Calculated properties

r2SCAN predicts that the gallium aluminum nitride Ga₃AlN₄ (Cm) has a bulk modulus B0 of 201 GPa.

r2SCAN gives Hf2Zr2Co2In5 (P2/m) a Co–Co nearest-neighbor distance of 2.60 angstrom, a Zr–Co nearest-neighbor distance of 2.61 angstrom, a Hf–Co nearest-neighbor distance of 2.62 angstrom, a Co–In nearest-neighbor distance of 2.78 angstrom and an In–In nearest-neighbor distance of 2.96 angstrom.

r2SCAN predicts that the Mössbauer hyperfine parameters of 193Ir in Ca-Ir-Ga compound Ca₂IrGa₃ (R3̄m) has an Ir isomer shift δ (vs. Ir metal) of -0.25 mm/s.

r2SCAN predicts that the niobium manganese silicide Nb₄Mn₂Si₅ (Ibam) has a Mn–Si nearest-neighbor distance of 2.44 angstrom, a Si–Si nearest-neighbor distance of 2.49 angstrom and a Nb–Si nearest-neighbor distance of 2.51 angstrom.

r²SCAN+U+rVV10 gives the manganese gold bromide MnAuBr₆ (C2/m) a mean Bader basin volume V_Bader of Mn of 11.0 Å³, a mean Bader basin volume V_Bader of Au of 22.8 Å³ and a mean Bader basin volume V_Bader of Br of 32.8 Å³.

r2SCAN gives K₂Pd(IO₃)₆ (R3̄) a per-atom electron population of the occupied O(2p) states of 4.9 and an occupied O 2p band center relative to the valence band maximum of -2.29 eV.

r2SCAN predicts that the Ba-Ni-Ga compound BaNi₃Ga₂ (P6/mmm) has a cell volume per atom of 16.5 A^3/atom.

r2SCAN gives the manganese iridium germanide MnIrGe (P6̄2m) a formation energy of -0.39 eV per atom.